Calculated properties

BEEF-vdW on rescaled rev-vdW-DF2 geometries run on layer of atomic F on the Al-terminated γ-TiAl(110) surface, indices of the four-atom cell, 10.2 F atoms/nm² (remark: the same calculation in rev-vdW-DF2 missed its lab check on pure metals) finished: per-F average adsorption energy relative to gaseous HF minus one-half gaseous H₂, negative if exothermic = -1.73 eV